{"formula": "YCo2Si2", "sg": "No. 139", "case": "at the lattice parameters of CaCo2Si2", "xc": "DFT-HSE06", "electronic DOS in a window of about ±0.2 eV centered on the Fermi energy [states/eV per atom]": 0.227}
{"formula": "CaC2-type BaO2", "case": "+1.5% strain along [110], no Poisson relaxation", "xc": "SCAN0", "calculated minimum vertical band gap [eV]": 4.772}